Within DFT (PBEsol), H_i^0 in PdCu4In in F-43m, No. 216 (calculated in a cell of 24 atoms) is found to have an electronic density of states near the Fermi level (within about 0.4 eV) of 0.341 states/eV per atom.